Computed values

ωB97M-V//ωB97X-D3(BJ) run on gaseous Mg(EtCp)(NH2), name: amido(ethylcyclopentadienyl)magnesium (remark: the ion is at best metastable) finished: Mg 3s AO contribution to the excess-electron MO (optimized anion) = 52 %, fraction of the relaxed anion's excess-electron orbital outside the occupied free-atom shells = 38 %, root-mean-square orbital radius r_rms of the excess electron (relaxed anion) = 3.2 Å
HSE06 hybrid DFT run on rutile germanium dioxide, Tc_{Ge}, charge -1, spin 1, about D2h symmetry, nucleus: O with 3 Ge at 1.85 to 1.93 Å, 3.47 Å from the atom with the most spin, mean of 4 alike finished: ¹⁷O hyperfine coupling (A_xx + A_yy + A_zz)/3 = -0.72 MHz, ¹⁷O anisotropic hfi parameter (A∥ − a)/2 = -0.27 MHz, C_Q(¹⁷O) = 7.96 MHz, asymmetry parameter of the electric-field-gradient (EFG) tensor = 0.02, spin-up minus spin-down electron count in the atom's Voronoi cell = 0.000 electrons
DFT-LDA run on polar orthorhombic (Pca21) Hf0.5Zr0.5O2 with Y on 3.12% of the cation sites and H on 1.56% of the anion sites, stress-free, one quasi-random Zr16Hf15YO63H cell, uniform polarization reversal with oxygen crossing the cation planes, through Pbcm (remark: the same calculation in r2SCAN+rVV10 missed its lab check; real films switch at far lower fields) finished: forward-switching intrinsic E_c, from the steepest gradient of the energy–polarization path = 18.0 MV/cm, theoretical intrinsic coercivity from the steepest slope of the polarization-reversal path, backward = 17.1 MV/cm
RPBE//rev-vdW-DF2 run on MeCp adlayer on the Ir(100) surface, surface cell area 1.19 nm² (remark: not checked against measurements) finished: average formation energy per adsorbate with respect to CH₄ and H₂ gases, 0.8 adsorbates/nm² = 5.59 eV, average formation energy per adsorbate with respect to CH₄ and H₂ gases, 1.7 adsorbates/nm² = 5.67 eV, average formation energy per adsorbate with respect to CH₄ and H₂ gases, 2.5 adsorbates/nm² = 6.06 eV, average formation energy per adsorbate with respect to CH₄ and H₂ gases, 3.4 adsorbates/nm² = 6.52 eV
harmonic transition-state theory on optB88-vdW//rev-vdW-DF2 run on reaction Al(N(CH3)2)3* → Al(N(CH3)2)2* + N(CH3)2* on Al-terminated RuAl(100) precovered with 3.1 N(CH3)2 per nm², surface cell area 1.61 nm² (remark: the same calculation in rev-vdW-DF2 missed its lab check on clean surfaces' barriers; the layer rearranges into a higher form than its reference, and a lower one may exist; the search may have missed a lower arrangement of the layer; any barrier to entering the layer is left out; may be too fast, as any rise to the separated fragments isn't counted) finished: log₁₀ of the reaction probability per gas-surface collision at 300 °C, without blocking by the layer = 0.0
r2SCAN meta-GGA run on Ir at the Σ3 (111)[1-10] symmetric tilt grain boundary in fcc Cu, substituting for Cu on the boundary plane, one solute atom per 0.66 nm² (remark: this method missed its lab check) finished: energy of the segregated solute minus that of the solute on a substitutional site in bulk Cu = 0.04 eV
CCSD(T) with measured sublimation enthalpies run on reaction Ni(CH2CHCH2)Cp(g) + 16 H2O(g) → Ni(s) + 8 CO2(g) + 21 H2(g) finished: reaction enthalpy at 298 K = 5.88 eV
r2SCAN ΔSCF run on zinc-blende CdTe (space group F-43m), vacancy of Te, charge +2, atom: Te with 4 Cd at 2.76 to 2.88 Å, 4.7 Å from the defect (remark: such values missed their lab check, which had only other elements) finished: Te 3d core-level binding energy shift from the defect-free crystal = 0.59 eV, Te 3d BE shift due to initial-state effects, relative to the perfect lattice = 0.58 eV, core-hole screening component of the tellurium 3d XPS chemical shift vs. the defect-free crystal = 0.01 eV
r2SCAN+rVV10 run on hydroxylated α-cristobalite SiO₂(101) (single silanols, 4.9 OH/nm²), band of the skeletal bend at CH bonded to two C and Hf (mixed with the bend of CH bonded to two C and Hf; skeletal bend at Hf bonded to five C, N and two O; the higher in wavenumber of 2 such; 2 modes per cell) at the reacting site before the step O-Hf(C5H5)(NMe2)(OH)* + H2O → O-Hf(C5H5)(OH)2* + HNMe2 (earlier: HfCp(NMe2)3 binds at O-H and loses NMe2 as HNMe2, then H2O replaces the grafted group's NMe2 with OH, releasing HNMe2), cell area 1.6 nm² finished: contribution of the assigned motion to the band = 51 %
HSE06 hybrid DFT run on cubic diamond (carbon), O_{C}–Mg_{C} complex, charge -1, spin 1/2, about Cs symmetry, nucleus: O with 2 C at 1.42 Å and 1 Mg at 1.75 Å, part of the defect, 2.06 Å from the atom with the most spin finished: ¹⁷O hyperfine coupling (A_xx + A_yy + A_zz)/3 = -193 MHz, ¹⁷O anisotropic hfi parameter (A∥ − a)/2 = -13.0 MHz, C_Q(¹⁷O) = -12.5 MHz, asymmetry parameter of the electric-field-gradient (EFG) tensor = 0.65, spin-up minus spin-down electron count in the atom's Voronoi cell = 0.090 electrons, PAW-sphere s spin population of the atom = 0.020 electrons
HSE06 hybrid DFT run on zinc-blende ZnS (space group F-43m), Si on S's site (remark: the host's gap may be too narrow) finished: trap level E_t − E_v (+2/+4) = 0.59 eV, trap depth E_c − E_t (+2/+4) = 2.79 eV, trap level E_t − E_v (-1/0) = 1.87 eV, trap depth E_c − E_t (-1/0) = 1.51 eV, trap level E_t − E_v (-2/-1) = 2.61 eV, trap depth E_c − E_t (-2/-1) = 0.77 eV
r2SCAN with HSE06 band edges run on orthorhombic lead zirconate, Co_{Pb}, 4g site, ⟨d(O)⟩ = 2.50 Å over 4 neighbours, most favourable growth regime, μ_Co − μ_Co(elemental) = 0 eV, μ_Pb − μ_Pb(elemental) = -0.06 eV (remark: not checked against measurements) finished: formation energy E_f of the defect with charge +4 for a Fermi level at the top of the valence band = -1.61 eV, formation energy E_f of the defect with charge +3 for a Fermi level at the top of the valence band = -1.25 eV, formation energy E_f of the defect with charge +2 for a Fermi level at the top of the valence band = -0.60 eV, formation energy E_f of the defect with charge +1 for a Fermi level at the top of the valence band = -0.19 eV, formation energy E_f of the defect with charge 0 for a Fermi level at the top of the valence band = 1.41 eV, formation energy E_f of the defect with charge -1 for a Fermi level at the top of the valence band = 3.78 eV
HSE06 on r2SCAN geometries run on a-Ga-Zn-O (cation ratio Ga:Zn = 1:2), Ga atom (neighbours O at 1.85, 1.90 and 1.92 Å; nearest metal Zn at 2.87 Å; 1.64 Å from the defect) with the most spin in its sphere at an O vacancy (charge +1; the missing O was bonded to 1 Ga and 2 Zn; nearest metals Ga at 1.6 Å, Zn at 1.9 Å, Zn at 2.1 Å, Ga at 2.9 Å and Zn at 3.4 Å) (remark: a learned potential made the glass; this form is never the stable one in HSE06) finished: integrated s spin density within the atom's PAW sphere = 0.133 electrons, n_p↑ − n_p↓ within the atomic PAW sphere = 0.125 electrons, d-orbital spin population in the atom's PAW sphere = 0.006 electrons
HSE06 hybrid DFT run on rutile TiO2 (space group P42/mnm), Tc on Ti's site, charge +1, spin 1, about C2 symmetry finished: net spin magnetization summed over all O sites = 0.35 electrons, net spin magnetization summed over all Tc sites = 1.56 electrons, net spin magnetization summed over all Ti sites = 0.10 electrons
transition-state theory on r2SCAN+rVV10 run on a-TiSi₂O₆, one NH3 molecule, at one cell's bottleneck, in a ring of 1 Ti, 5 Si and 6 O atoms, centred 1.66 Å from the nearest atom of the undisturbed glass, closest contact H to O 1.76 Å (remark: not checked against measurements; a learned potential made the glass; may hold only below about 10^-7 Pa; one of the path's saddles is unconfirmed, so the barrier may be too low; a lower path may be missing; uncertain by an order of magnitude or more; a real film may be far more permeable) finished: decimal logarithm of the permeability P (mol m⁻¹ s⁻¹ Pa⁻¹) of that simulation cell in the dilute-gas limit at 25 °C = -22.9
HSE06 (partly with r2SCAN force constants) + T-matrix run on rock-salt magnesium oxide, Naᵢ, net charge +1 e (remark: not checked against measurements; the defect's scattering is probably a little low; a charged defect's resonance can depend on the cell's size) finished: minimum resonant phonon-scattering frequency, sharp or broad, from the phase shifts δ(ω) = 1.8 THz